a-SiO2 with a surface Si-CH3 concentration of 4.1 × 10¹⁴ cm⁻², etch step (*O)3Si(CH3) + HF(g) + NH3(g) → (*O)2SiF(CH3) + *OH + NH3(g) (HF breaking the Si-O back bond, with NH3 as the proton's relay), at the Si atom initially coordinated to three O at 1.62, 1.64 and 1.67 Å and one C at 1.85 Å, breaking the 1.62 Å bond, 1.45 nm² supercell / HSE06-D3(BJ)//r2SCAN+rVV10 with a CCSD(T) cluster correction (remark: not checked against measurements; one patch of a glass that a learned potential made; one site of one small amorphous model) / E_coads (both molecules before reaction, negative when bound): -0.95 eV